Computed values

Task: estimate the r²SCAN result for a neutral Ba vacancy (7-fold site) in Ba2AgCu (space group P-1, triclinic) (32-atom supercell).
Answer: mean outward displacement of first-shell atoms from the defect site 0.090 Å and largest atomic shift in the host crystal 0.277 Å

Task: estimate the PBEsol result for an Ag-on-Pt substitution in Hf5Co2Pt (space group Fmmm, orthorhombic) (1 out of 4).
Answer: substitution energy 2.3 eV

Task: estimate the rVV10 result for Sn2PtSe6 (space group P-31m) (remark: without LO-TO splitting).
Answer: highest-frequency Γ mode without LO–TO splitting 214 cm⁻¹

Task: estimate the rVV10 result for a sheet of MoSn4S10 (space group C2/m) (2 layers).
Answer: theoretical electronic band gap 0.0 eV

Q: What does r²SCAN give for a thin (10-10)-oriented layer of CoNiGe (approximately 11 Å thick, indexed in the ordered unit cell, with Pt on the outermost Co sites) (remark: doubtful)?
A: The vacuum work function is 5.1 eV.

Task: estimate the PET-MAD-S 1.6 (machine-learned potential) result for the (110) surface plane of ScZrRuIn (space group P4mm, tetragonal) (slab thickness = 6.8 Å).
Answer: γ_surf 1.5 J/m²

Q: What does r2SCAN+SOC give for Rh15Ir2Pt19 (space group P-1) (far pair)?
A: The DOS within ~0.4 eV of E_F is 1.429 states/eV per atom.

Q: What does LDA give for the (100) surface plane of dimanganese boride (Mn2B) (space group I4/mcm, tetragonal) (slab thickness = 5.0 Å) (remark: doubtful: it includes the strain energy of another functional's geometry)?
A: The γ_surf is 4.4 J/m².

Task: estimate the HSE06 result for the (001) surface plane of ZrNiSi2 (space group Cmcm, orthorhombic) (slab thickness = 3.8 Å).
Answer: vacuum work function 4.7 eV

Q: What does PBEsol give for Sr4AgAu3Bi4 (space group P-43m, cubic)?
A: The bulk modulus B_0 is 50 GPa.

Task: estimate the r2SCAN-L result for HfNb3WC5 (space group R3m, rhombohedral).
Answer: DOS within ~0.4 eV of E_F 0.335 states/eV per atom

Task: estimate the r²SCAN result for a neutral Mg vacancy in MgY2SiO6 (space group R-3, rhombohedral) (40-atom simulation cell, with respect to the elemental phases).
Answer: formation enthalpy 8.9 eV